Calculated properties

| Crystal | Space group | Method | Remark | ε_s |
|---|---|---|---|---|
| SrCdWMoO8 | I-4, no. 82 | PBEsol | - | 13.6 |
| LaRhF6 | R-3 | r²SCAN | - | 7.2 |
| CaInAlTe4 | P4/nbm, no. 125 | PBEsol | doubtful | 16.1 |
| TlPbTeI | R3m | PBEsol | doubtful | 29.5 |